Simulation summary

Zr3AgZn2 (P4/mmm) / r2SCAN meta-GGA (remark: doubtful: it relaxed to a cell whose proportions differ from the given one's by over 8%) / min. optical phonon freq. at Γ (imag. as negative): 79.61 cm⁻¹